First-principles data

At the r²SCAN level, N in an interstitial position in PZT 50/50 (R3m) (remark: the guest may have taken a host atom's site) shows a shortest N–Ti separation, defect charge -3 of 1.86 angstrom.